| formula | functional | remark | E_a for penetration of the sheet from above, from the landing site [eV] | activation energy for passing through the sheet from below, starting from the landing site [eV] |
|---|---|---|---|---|
| lone hafnium atom on a free-standing one-layer 1T-HfSe₂ membrane with one missing Se atom in the top face | HSE06+rVV10 on r2SCAN+rVV10 geometries | not checked against measurements; may not be converged; a trap on the path costs more to leave | 1.78 | 1.94 |